Computed values

When an isolated sheet of ordered In0.5Ga0.5S (space group R3m, no. 160) (number of layers: 4) is calculated with PET-OMat-S+D3(BJ) (machine-learned potential), the cleavage energy is 0.32 J m⁻².
We ran DFT (PBE) on Pt5ZnP (space group P4/mmm) (remark: doubtful) and found that its D(E) averaged from about 0.4 eV below to about 0.4 eV above EF is 0.407 states/eV per atom.
We ran DFT (PBEsol) on Sn2Ge3S2Te3 (space group Cm, no. 8) and found that its unit-cell parameter a is 7.253 Å, its cell length b is 4.126 Å, its cell parameter along the c axis is 16.92 Å, its crystallographic density Dx is 5.965 g/cc, its mean nearest-neighbour (NN) spacing is 2.752 Å and its conventional unit cell angle β is 97.31 °.
We ran DFT (PBE) on indium(III) sulfide(10-11) surface (space group R-3c, no. 167) (film thickness 8.2 Å) and found that its VBM depth below vacuum is 6.73 eV.
We ran SevenNet-l3i5 (machine-learned potential) on a neutral N interstitial in Sc4Ir7Si6 (space group Im-3m) (34-atom cell, from the pure elements) and found that its energy of formation is 0.44 eV.
We ran SCAN on Au3Cu(111) surface (space group Pm-3m, no. 221) (film thickness 6.9 Å) and found that its work function Φ is 5.28 eV.
When ordered GaAs0.75P0.25 (space group P-43m, no. 215) is calculated with GFN1-xTB (tight binding), the GH is 30.82 GPa, the modulus of elasticity (Hill average) is 79.07 GPa, the formation energy referenced to the F-43m phases of GaP and GaAs is -14.63 meV atom⁻¹, the Poisson's ratio (Voigt–Reuss–Hill average) is 0.283, the empirical-model Hv is 4.654 GPa and the polycrystalline longitudinal sound velocity is 4.652 km s⁻¹.
We ran DFT (PBEsol) on a neutral Al-on-P antisite (site 1 of 2) in Al3AsP2 (space group P3m1) (24-atom cell) and found that its calculated energy gap between occupied and unoccupied states is 0.000 eV.